| Crystal | Space group | System | Functional | Remark | Result |
|---|---|---|---|---|---|
| zirconium nitride bromide | - | atomically thin sheet | LDA | - | unit-cell edge length a 3.566 Å; b-axis lattice constant 4.069 Å; thickness between the outermost atoms 5.879 Å |
| MnBi2S2Te2 | R3m | sheet, 2 layers | rev-vdW-DF2 | - | average nearest-neighbor distance 2.817 Å; thickness between the outermost atoms 23.39 Å; average layer-to-layer distance 13.12 Å |
| inverse Heusler Mn$_2$CoSi | - | - | GGA-PBE | - | magnetic moment per atom 0.8 μB per atom |
| CuMnAs | P4/nmm | (100) surface, 5.3 Å film | GGA-PBEsol | not the ground state | calculated energy band gap 0.0 eV |